compound	symmetry	theory	change of the mean refractive index with pressure [10⁻³ per GPa]	largest stress-optic coefficient [per TPa]	largest acousto-optic figure of merit for longitudinal sound [10⁻¹⁵ s³/kg]	largest Brillouin figure n⁷p²/ρv [10⁻⁹ m² s/kg]
Ga2Al2SnSb2Se	Fmm2	r2SCAN+rVV10	-26.54	29.7	63.50	1318.2
calcium bismuth oxide (CaBi₄O₉)	Cmc2₁	r2SCAN+rVV10	-5.39	8.50	11.26	446.7
CuZn3InS5	C2221	r2SCAN+rVV10	-2.74	25.94	5.79	144.8
copper cadmium aluminum sulfide (CuCd₂AlS₄)	I4̄	r2SCAN+rVV10	-1.26	31.25	8.32	112
Mg3TeSe2	Immm	r2SCAN+rVV10	0.39	7.09	0.90	23.6
strontium bismuth telluride (SrBi₂Te₄)	R3̄m	PBEsol	174.93	237.26	3669.51	98489.2
rubidium indium telluride (Rb₂InTe₂)	P2₁/c	r2SCAN+rVV10	44.43	47.3	100.00	830.3
hafnium zirconium nitride (HfZr₂N₄)	Pnma	r2SCAN+rVV10	0.97	8.21	3.86	670
magnesium cadmium selenide (Mg₂CdSe₃)	Cmc2₁	r2SCAN+rVV10	0.28	15.32	0.68	20.1
ZnBeGe₂N₄	Pc	r2SCAN+rVV10	-2.46	4.07	2.08	24.0
orthorhombic lanthanum gallium oxide	-	r2SCAN	-0.55	3.78	0.61	7.9
ZrOTe	P4/nmm	r2SCAN	118.09	161.75	2614.94	4816.3
DyAlCO	R3̄m	r2SCAN+rVV10	-1.98	10.34	4.46	27.7
Cu₂MgSiS₄	I4̄2m	r2SCAN+rVV10	3.32	27.2	2.84	282.2
barium zinc oxide (BaZn₂O₃)	Cmc2₁	r2SCAN+rVV10	0.59	10.8	1.54	74.6